First-principles data

Compound  System  Functional  Remark  Difference of the In 3d binding energy from that of gaseous InCl3 (the solid's counted from the valence band maximum of amorphous In3GaZn2O8, and the gas's from the vacuum level) [eV]
amorphous Al2O3/amorphous In3GaZn2O8 heterostructure  mean line of the regular In atoms inside the amorphous In3GaZn2O8 in a stack  PBEsol ΔSCF on HSE06 geometries  one small model of the interface  -10.10